Simulation summary

Al3Co2Hf3Rh, (10-10)-oriented slab, thickness: approx. 12 Å, indexing: ordered cell, substitution: Zr for outermost Hf | HISS | mean density of states in a window of roughly ±0.2 eV centred on EF 0.574 states/eV per atom
Nb4GaGe (P4/mcc), (101) surface, 10.0 Å film | PET-OMAD-S (machine-learned potential) | surface energy 2.20 J/m²
B3GaN2P2 (#8), neutral phosphorus vacancy defect (next to 2 B), 32-site supercell, all Δμ = 0 relative to the elemental phases | DFT-LDA (remark: doubtful: it includes the strain energy of another functional's geometry) | formation energy E_f 1.93 eV
In5N2P2Sb (#119), neutral indium vacancy defect (next to 4 P), 30-site supercell, all Δμ = 0 relative to the elemental phases | TM (remark: doubtful: it includes the strain energy of another functional's geometry) | formation energy E_f 2.58 eV
C5Ge3Si8 (#8), phosphorus on the germanium site (site 1 of 3), 1-in-6 replacement | r2SCAN+SOC | mean density of states in a window of roughly ±0.4 eV centred on EF 0.119 states/eV per atom
WIr2Al8 (Immm), (001) surface, 11.0 Å film | HSE06 hybrid DFT | mean density of states in a window of roughly ±0.2 eV centred on EF 0.257 states/eV per atom
Al3CuGa4La2 (#21), indium on the aluminum site (5-fold site), 1-in-9 replacement | HSE06 hybrid DFT | substitutional energy 0.40 eV
AcFeO4Sr (#107), tin on the iron site, 1-in-5 replacement | HSE06 hybrid DFT | net spin magnetisation per cell 19 μB | highest spin moment of any atom 3.984 μB
Fr4RbBr5 (Immm), (100) surface, 10.2 Å film | GGA-PBEsol | surface energy 0.17 J/m²
Ca2CuNi (#160) | WC | formation energy from the elements -0.06 eV/atom
PbS4Sn2Zn (#8), neutral tin vacancy defect (3-fold site), calculated in a cell of 32 atoms | AM05 | theoretical largest Eg near the Fermi energy 0.575 eV | theoretical gap between the highest occupied and lowest unoccupied levels 0.575 eV
Y8Si3Te4Se (R-3m) | rMS-RPBEl | mean density of states in a window of roughly ±0.4 eV centred on EF 0.276 states/eV per atom